Q: What does GGA-PBEsol give for MgGa<sub>2</sub>O<sub>4</sub> (magnesium gallate) (space group #62)?
A: The directionally averaged hole effective mass (harmonic mean) is 5.149 m_0.

Task: estimate the HSE06 result for ZrIrNiSn (space group R3m) (+2.4% uniaxial strain along [11-20], other dimensions held).
Answer: density of states N(E) averaged over approximately E<sub>F</sub> ± 0.2 eV 0.514 states/eV per atom and average Fermi velocity 4.686 10⁵ m/s